Calculated properties

According to r²SCAN + SOC, Nb3TeCl7 in P-3m1 (remark: The undoped crystal's own electrons and holes change the coefficient by 10 μV/K or more up to 10¹⁸ per cm³ at 600 K and up to 10²⁰ at 900 K, and the second set's often at heavier doping and lower temperature too. Those values, of which some even have their sign reversed, hang on the gap, and on giving electrons and holes the same relaxation time. r2SCAN usually makes a gap too narrow. HSE06 gives these bands a gap of 1.57 eV; The holes are so heavy that they may hop rather than move in bands, which the calculation assumes) has a Seebeck coefficient along c at zero doping and T = 900 K of -90 μV K⁻¹.

According to HSE06 + SOC, monoclinic bismuth selenide in C2/m, monoclinic has an intrinsic Seebeck coefficient along the least conductive principal axis at 300 K of -33 μV K⁻¹.